DFT results

According to HSE06 on r²SCAN geometries, a Zn atom (with a share of the trapped electrons; neighbours O at 1.99, 2.01 and 2.11 Å; nearest metal Zn at 2.53 Å; 1.3 Å from the defect) at an O vacancy (charge 0; the missing O was bonded to 1 Ga and 2 Zn; nearest metals Zn at 1.3 Å, Ga at 1.6 Å, Zn at 1.7 Å, Zn at 3.4 Å and Ga at 3.5 Å) in a-GaZnO (Ga:Zn = 1:2) (remark: such values missed their lab check; a learned potential made the glass) has a ⁶⁷Zn C_Q of -18.2 MHz and a quadrupolar asymmetry parameter ηQ of 0.41.
At the LAK on r²SCAN geometries level, a Zn atom (bonded to 4 O; 3.67 Å from the defect) at an O vacancy (charge +2; the missing O was bonded to 2 Ga and 1 Zn; nearest metals Ga at 1.9 Å, Zn at 2.6 Å, Ga at 2.6 Å, Ga at 3.3 Å and Zn at 3.4 Å) in amorphous In-Ga-Zn-O (In:Ga:Zn = 1:3:2) (remark: such values missed their lab check; a learned potential made the glass) shows a ⁶⁷Zn C_Q of -18.1 MHz.
According to r2SCAN, a Zn atom (bonded to 4 O; 3.92 Å from the defect) at an O vacancy holding one H (charge -1; as H on metal; the missing O was bonded to 4 In; nearest metals In at 1.7 Å, In at 2.4 Å, In at 2.4 Å, In at 2.8 Å and Zn at 3.4 Å) in amorphous In-Zn oxide (In:Zn = 5:1) (remark: such values missed their lab check; a learned potential made the glass; metals trap two of the electrons, and in HSE06 such forms are almost never as stable as charge +1) has a ⁶⁷Zn C_Q of -21.4 MHz and a quadrupolar asymmetry parameter ηQ of 0.64.
At the LAK on r²SCAN geometries level, a Zn atom (bonded to 4 O; 2.31 Å from the defect) at an O vacancy holding two H (charge +2; as one H on metal and a hydroxyl; the missing O was bonded to 1 In and 2 Zn; nearest metals Zn at 1.7 Å, In at 2.1 Å, Zn at 2.5 Å, In at 3.4 Å and In at 3.5 Å) in amorphous In-Zn oxide (In:Zn = 2:1) (remark: such values missed their lab check; a learned potential made the glass; the sign means little, as η is near 1) shows a ⁶⁷Zn C_Q of 24.8 MHz.
According to LAK on r²SCAN geometries, a Zn atom (bonded to 4 O; to 5 O without the defect; 3.60 Å from the defect) at an O vacancy with one H 2.0 Å away (charge -1; as H on metal; the missing O was bonded to 3 Ga; the metals nearest to the vacant site are Ga at 1.2 Å, Ga at 1.5 Å, Ga at 2.9 Å, Ga at 3.3 Å and Ga at 3.5 Å) in a-GaZnO (Ga:Zn = 5:1) (remark: such values missed their lab check; a learned potential made the glass; metals trap two of the electrons; includes a lasting rearrangement of the glass) has a ⁶⁷Zn C_Q of 25.4 MHz.
According to LAK on r²SCAN geometries, a Zn atom (bonded to 4 O; 3.92 Å from the defect) at interstitial H (charge +1; as a hydroxyl; nearest metals Zn at 2.4 Å, Zn at 2.5 Å, Zn at 2.6 Å, In at 2.7 Å and Zn at 3.0 Å) in a-InZnO (In:Zn = 1:2) (remark: such values missed their lab check; a learned potential made the glass) has a ⁶⁷Zn C_Q of -17.9 MHz.
According to LAK on r²SCAN geometries, a Zn atom (bonded to 4 O; 3.11 Å from the defect) at an O vacancy holding one H (charge -1; as H on metal; the missing O was bonded to 4 Zn; nearest metals Zn at 1.6 Å, Zn at 1.8 Å, Zn at 2.1 Å, Zn at 2.3 Å and Zn at 3.1 Å) in amorphous Ga-Zn oxide (Ga:Zn = 1:5) (remark: such values missed their lab check; a learned potential made the glass; it may ionize in a larger cell; metals trap two of the electrons, and in HSE06 such forms are almost never as stable as charge +1) has a ⁶⁷Zn C_Q of 23.1 MHz.
According to LAK on r²SCAN geometries, a Zn atom (bonded to 4 O; 3.02 Å from the defect) at interstitial H (charge +1; as a hydroxyl; nearest metals Zn at 2.4 Å, Zn at 2.5 Å, Zn at 2.5 Å, Ga at 3.0 Å and Zn at 3.0 Å) in a-GaZnO (Ga:Zn = 1:1) (remark: such values missed their lab check; a learned potential made the glass) has a ⁶⁷Zn C_Q of 23.5 MHz.
At the HSE06 on r²SCAN geometries level, a Zn atom (bonded to 4 O; to 5 O without the defect; 3.75 Å from the defect) at interstitial H (charge -1; as a hydroxyl; nearest metals Zn at 2.6 Å, Zn at 2.7 Å, Zn at 2.9 Å, Ga at 3.0 Å and In at 3.2 Å) in amorphous In-Ga-Zn-O (In:Ga:Zn = 1:3:6) (remark: such values missed their lab check; a learned potential made the glass; it may ionize in a larger cell; metals trap two of the electrons, and in HSE06 such forms are almost never as stable as charge +1) shows a ⁶⁷Zn C_Q of 16.5 MHz.
According to LAK on r²SCAN geometries, a Zn atom (bonded to 3 O; to 4 O without the defect; 1.82 Å from the defect) at an O vacancy holding one H (charge -1; as H on metal; the missing O was bonded to 2 In and 1 Zn; nearest metals In at 1.7 Å, Zn at 1.8 Å, In at 2.6 Å, Zn at 2.8 Å and In at 3.0 Å) in a-InZnO (In:Zn = 1:5) (remark: such values missed their lab check; a learned potential made the glass; it may ionize in a larger cell; metals trap two of the electrons, and in HSE06 such forms are almost never as stable as charge +1) has a ⁶⁷Zn C_Q of -12.9 MHz.
At the LAK on r²SCAN geometries level, a Zn atom (bonded to 3 O and 1 H; to 4 O without the defect; 1.73 Å from the defect) at an O vacancy holding one H (charge +1; as H on metal; the missing O was bonded to 1 In and 2 Zn; nearest metals Zn at 1.7 Å, Zn at 1.9 Å, In at 2.2 Å, Zn at 3.3 Å and Zn at 3.5 Å) in a-InZnO (In:Zn = 1:1) (remark: such values missed their lab check; a learned potential made the glass) shows a ⁶⁷Zn C_Q of -8.9 MHz.
According to LAK on r²SCAN geometries, a Zn atom (bonded to 5 O; 2.60 Å from the defect) at interstitial H (charge -1; as a hydroxyl; nearest metals Zn at 2.5 Å, Ga at 2.5 Å, Zn at 2.6 Å, Ga at 2.7 Å and Zn at 2.8 Å) in amorphous In-Ga-Zn oxide (In:Ga:Zn = 1:1:2) (remark: such values missed their lab check; a learned potential made the glass; metals trap two of the electrons, and in HSE06 such forms are almost never as stable as charge +1; includes a lasting rearrangement of the glass; the sign means little, as η is near 1) has a ⁶⁷Zn C_Q of -23.6 MHz.
At the HSE06 on r²SCAN geometries level, a Zn atom (bonded to 4 O; 3.65 Å from the defect) at interstitial H (charge -1; as H on metal; nearest metals Zn at 1.6 Å, In at 1.9 Å, Zn at 2.7 Å, Zn at 3.0 Å and Zn at 3.1 Å) in a-InZnO (In:Zn = 1:3) (remark: such values missed their lab check; a learned potential made the glass; usually not the lowest form at this charge) shows a ⁶⁷Zn C_Q of -17.0 MHz.
According to HSE06 on r²SCAN geometries, a Zn atom (bonded to 4 O; 2.89 Å from the defect) at an O vacancy with one H 2.9 Å away (charge -1; as H on metal; the missing O was bonded to 3 In; the metals nearest to the vacant site are In at 1.9 Å, In at 1.9 Å, In at 2.0 Å, Zn at 2.9 Å and Ga at 3.5 Å) in amorphous InGaZnO4 (cooled at 3 K/ps) (remark: such values missed their lab check; a learned potential made the glass; metals trap two of the electrons, and in HSE06 such forms are almost never as stable as charge +1; includes a lasting rearrangement of the glass) has a ⁶⁷Zn C_Q of 19.4 MHz.
According to LAK on r²SCAN geometries, a Zn atom (bonded to 4 O; 3.01 Å from the defect) at an O vacancy holding one H (charge -1; as H on metal; the missing O was bonded to 1 In, 1 Ga and 1 Zn; nearest metals Zn at 2.2 Å, Ga at 2.2 Å, In at 2.5 Å, Ga at 2.8 Å and Zn at 3.1 Å) in amorphous In-Ga-Zn-O (In:Ga:Zn = 1:4:1) (remark: such values missed their lab check; a learned potential made the glass; it may ionize in a larger cell; metals trap two of the electrons, and in HSE06 such forms are almost never as stable as charge +1) has a ⁶⁷Zn C_Q of 10.5 MHz.
According to r2SCAN, a Zn atom (bonded to 4 O; 3.84 Å from the defect) at interstitial H (charge -1; as H on metal; nearest metals Zn at 1.6 Å, Zn at 1.8 Å, Zn at 2.7 Å, Zn at 3.0 Å and Ga at 3.1 Å) in amorphous In-Ga-Zn-O (In:Ga:Zn = 1:1:4) (remark: such values missed their lab check; a learned potential made the glass; usually not the lowest form at this charge) has a ⁶⁷Zn C_Q of -19.7 MHz and a quadrupolar asymmetry parameter ηQ of 0.34.
At the r2SCAN level, a Zn atom (bonded to 4 O; 3.79 Å from the defect) at an O vacancy (charge +2; the missing O was bonded to 1 In and 3 Zn; nearest metals Zn at 2.2 Å, In at 2.3 Å, Zn at 2.3 Å, Zn at 2.9 Å and Zn at 3.7 Å) in amorphous In-Ga-Zn-O (In:Ga:Zn = 5:1:6) (remark: such values missed their lab check; a learned potential made the glass; includes a lasting rearrangement of the glass) shows a ⁶⁷Zn C_Q of 17.0 MHz and a quadrupolar asymmetry parameter ηQ of 0.17.
According to LAK on r²SCAN geometries, a Zn atom (with a share of the trapped electrons; neighbours O at 2.03, 2.06 and 2.44 Å; nearest metal Ga at 2.43 Å; 1.74 Å from the defect) at an O vacancy (charge 0; the missing O was bonded to 2 Ga and 1 Zn; nearest metals Ga at 1.7 Å, Zn at 1.7 Å, Ga at 2.4 Å, Ga at 3.2 Å and Ga at 3.5 Å) in a-GaZnO (Ga:Zn = 2:1) (remark: such values missed their lab check; a learned potential made the glass; the sign means little, as η is near 1) has a ⁶⁷Zn C_Q of 21.3 MHz and a quadrupolar asymmetry parameter ηQ of 0.97.
According to r2SCAN, a Zn atom (bonded to 4 O; 3.44 Å from the defect) (the higher in coupling of 2 such) at interstitial H (charge -1; as H on metal; nearest metals Ga at 1.6 Å, In at 2.1 Å, Zn at 2.9 Å, Zn at 3.4 Å and Zn at 3.4 Å) in amorphous In-Ga-Zn oxide (In:Ga:Zn = 1:2:1) (remark: such values missed their lab check; a learned potential made the glass; usually not the lowest form at this charge; includes a lasting rearrangement of the glass) has a ⁶⁷Zn C_Q of 20.9 MHz and a quadrupolar asymmetry parameter ηQ of 0.58.
At the HSE06 on r²SCAN geometries level, a Zn atom (bonded to 4 O; 3.31 Å from the defect) at an O vacancy holding one H (charge -1; as H on metal; the missing O was bonded to 1 Ga and 3 Zn; nearest metals Ga at 1.8 Å, Zn at 1.9 Å, Zn at 2.5 Å, Zn at 2.9 Å and Zn at 3.3 Å) in amorphous In-Ga-Zn-O (In:Ga:Zn = 2:1:3) (remark: such values missed their lab check; a learned potential made the glass; it may ionize in a larger cell; metals trap two of the electrons, and in HSE06 such forms are almost never as stable as charge +1; the sign means little, as η is near 1) shows a ⁶⁷Zn C_Q of 18.3 MHz.
According to r2SCAN, a Zn atom (bonded to 4 O; 2.49 Å from the defect) at interstitial H (charge -1; as a hydroxyl; nearest metals Zn at 2.3 Å, Zn at 2.4 Å, In at 2.4 Å, Zn at 2.5 Å and Ga at 3.3 Å) in amorphous In-Ga-Zn oxide (In:Ga:Zn = 2:1:2) (remark: such values missed their lab check; a learned potential made the glass; it may ionize in a larger cell; metals trap two of the electrons, and in HSE06 such forms are almost never as stable as charge +1; the sign means little, as η is near 1) has a ⁶⁷Zn C_Q of -17.1 MHz and a quadrupolar asymmetry parameter ηQ of 0.94.
According to LAK on r²SCAN geometries, a Zn atom (with a share of the trapped electrons; neighbours O at 1.91, 1.97 and 2.06 Å; nearest metal Ga at 2.52 Å; 2.91 Å from the defect) at interstitial H (charge -1; as a hydroxyl; nearest metals Ga at 2.4 Å, In at 2.8 Å, Zn at 2.9 Å, Zn at 3.0 Å and Ga at 3.6 Å) in amorphous In-Ga-Zn oxide (In:Ga:Zn = 3:2:1) (remark: such values missed their lab check; a learned potential made the glass; it may ionize in a larger cell; metals trap two of the electrons, and in HSE06 such forms are almost never as stable as charge +1; includes a lasting rearrangement of the glass) has a ⁶⁷Zn C_Q of 31.7 MHz and a quadrupolar asymmetry parameter ηQ of 0.23.